HSE06 predicts that PbSn2Ca3Te6 (C2/m, #12) has a calculated bandgap of 0.76 eV.

HSE06 predicts that W2SO5 (P4mm, #99) has a calculated bandgap of 1.64 eV.